First-principles data

According to rev-vdW-DF2//r²SCAN+rVV10, PhSH adsorbed on α-cristobalite SiO2(101) with 4.9 single silanols per nm² (undissociated, 0.61 molecules/nm²) (remark: the same calculation in r2SCAN+rVV10 missed its lab check) has an E_slab+ads − E_slab − E_ads,free of -0.64 eV. According to CCSD(T)-corrected RPA+rSE//r²SCAN+rVV10, SiH4 adsorbed on bare Si(100), with buckled dimers (p(2×2)) (coverage 0.85 per nm², intact) (remark: not checked against measurements; at best metastable, as a reacted form is lower in r2SCAN+rVV10) has an E_slab+ads − E_slab − E_ads,free of -0.33 eV.